At the r2SCAN+D3(BJ) level, Hf2PtSeS3Te2 (Cm) shows a mixing energy relative to Hf2PtSe4Te2 and Hf2PtS4Te2 in the Cm structure of 6.209 meV atom⁻¹.